Calculated properties

AlYSc₂N₄ (Cm) / HSE06 / crystallographic density Dx 4.629 g/cm^3 / ⟨dNN⟩ 2.095 Å / lattice parameter a 13.44 Å / b-axis lattice constant 4.543 Å / lattice parameter c 9.230 Å / β angle of the conventional unit cell 90.06 °
Cu₂RuAl₂ (I4/mmm) / PBEsol / electronic density of states near the Fermi level (within about 0.2 eV) 0.296 states/eV per atom